DFT results

formula	symmetry	case	method	result	expt.
hexagonal NTi	P6_3/mmc	-	optB86b-vdW	density of states within about 0.2 eV of the Fermi level 0.491 states/eV per atom; mean Fermi velocity 4.798 10⁵ m/s	-
orthorhombic CuOSeSr	Cmcm	same cell size and shape as SrCuOS	DFT-PBEsol	density of states within about 0.2 eV of the Fermi level 0.305 states/eV per atom	-
tetragonal AlFeLa2O6	P4/mmm	-	DFT-r2SCAN	density of states within about 0.2 eV of the Fermi level 0.095 states/eV per atom; spin polarisation near the Fermi level -37.28 %	-
hexagonal CrTe4W	P-6m2	+2.4% biaxial strain parallel to (0001)	rev-vdW-DF2	density of states within about 0.2 eV of the Fermi level 0.374 states/eV per atom; spin polarisation near the Fermi level 78.55 %; largest spin moment on one atom 2.411 μB; energy relative to the unstrained cell 9.114 meV/atom; mean in-plane stress, positive in tension 2.408 GPa	-
tetragonal CoNi2Si6	I4/mmm	at a pressure of 4.5 GPa	DFT-PBEsol	density of states within about 0.2 eV of the Fermi level 0.139 states/eV per atom	-
hexagonal BeN2Si	P-6m2	-	PW91	density of states within about 0.2 eV of the Fermi level 0.122 states/eV per atom	-
NiZnGa4	C2/m	-2.25% biaxial strain in the (001) plane, other dimensions held	DFT (LDA)	density of states within about 0.2 eV of the Fermi level 0.308 states/eV per atom	-
monoclinic Hf2N5NbTi2	Cm	-1% strain applied along the [001] axis	DFT-PBEsol	density of states within about 0.2 eV of the Fermi level 0.310 states/eV per atom; energy relative to the unstrained cell 1.731 meV/atom; uniaxial stress, positive in tension -5.349 GPa	-
trigonal C2Ge2Si3Ta	P3m1	at a pressure of 4 GPa	r²SCAN+rVV10	density of states within about 0.2 eV of the Fermi level 0.220 states/eV per atom	-
tetragonal Ti2W	I4/mmm	+1.5% biaxial strain parallel to (001)	PBE+SOC	density of states within about 0.2 eV of the Fermi level 1.704 states/eV per atom; mean Fermi velocity 2.412 10⁵ m/s	-
orthorhombic ordered Ti0.75Zr0.25Si	Pmmm	-0.8% biaxial strain parallel to (010)	DFT-PBEsol	density of states within about 0.2 eV of the Fermi level 0.583 states/eV per atom; energy relative to the unstrained cell 1.395 meV/atom; mean in-plane stress, positive in tension -1.685 GPa	-
tetragonal ordered Sn0.5Ge2.5Pb2	I-4	-	DFT-r2SCAN	density of states within about 0.2 eV of the Fermi level 0.094 states/eV per atom	-
tetragonal Ni2Si2Y	I4/mmm	at a pressure of 4 GPa	PW91	density of states within about 0.2 eV of the Fermi level 0.614 states/eV per atom	-
B2 AlRh	Pm-3m	at a pressure of 12 GPa	rSCAN	density of states within about 0.2 eV of the Fermi level 0.227 states/eV per atom; mean Fermi velocity 6.467 10⁵ m/s	-
orthorhombic Bi4CdGa4Pd	C222	at a pressure of 4.5 GPa	DFT-PBEsol	density of states within about 0.2 eV of the Fermi level 0.442 states/eV per atom	-
orthorhombic O4RuV	Cmmm	-	DFT-PBE	density of states within about 0.2 eV of the Fermi level 0.558 states/eV per atom	-
B2 CoFe	-	-	DFT-PBE	density of states within about 0.2 eV of the Fermi level 0.719 states/eV per atom; spin polarisation near the Fermi level -61.63 %; largest spin moment on one atom 2.769 μB	ordered moment = 2.9 μB (for Fe)
tetragonal Al2CuNi	P4/mmm	-	DFT-r2SCAN	density of states within about 0.2 eV of the Fermi level 0.215 states/eV per atom; mean Fermi velocity 9.581 10⁵ m/s	-
SrCaHfAlO6	F-43m	-1.5% biaxial strain in the (001) plane	DFT-PBE	density of states within about 0.2 eV of the Fermi level 0.450 states/eV per atom; energy relative to the unstrained cell 5.992 meV/atom; mean in-plane stress, positive in tension -5.182 GPa	-
YPt2CdP	P4/nmm	-	DFT (LDA)	density of states within about 0.2 eV of the Fermi level 0.470 states/eV per atom	-
VWSi4	C2/m	+3% uniaxial strain along [010], other dimensions held	DFT-PBEsol	density of states within about 0.2 eV of the Fermi level 0.331 states/eV per atom; energy relative to the unstrained cell 11.40 meV/atom; uniaxial stress, positive in tension 9.426 GPa	-
trigonal CHfSiSn	P3m1	same cell size and shape as GeSiCSn	DFT-PBE	density of states within about 0.2 eV of the Fermi level 0.166 states/eV per atom; mean Fermi velocity 5.437 10⁵ m/s	-
monoclinic O6Ti3V	Pm	+2% strain applied along the [010] axis	SCAN	density of states within about 0.2 eV of the Fermi level 0.318 states/eV per atom; spin polarisation near the Fermi level -26.71 %; largest spin moment on one atom 1.738 μB	-
Pt2Ni2GeSi3	Pm	-	DFT-PBE	density of states within about 0.2 eV of the Fermi level 0.242 states/eV per atom	-